{"compound": "freestanding (101)-oriented tetragonal ZrO2 (P42/nmc) thin film with a thickness of 5 cation layers", "system": "indexed with a = 3.6 Å, b = 3.6 Å, c = 5.2 Å, coverage of 3 H2O per 45 Å² on each surface", "method": "PBEsol on r²SCAN+rVV10 geometries", "remark": "not checked against measurements", "relative energy (references: bulk monoclinic P21/c and free H2O, 0 K) [meV per cation]": 65.7, "parent-crystal ΔE vs. bulk monoclinic (P21/c) [meV per cation]": 78.7}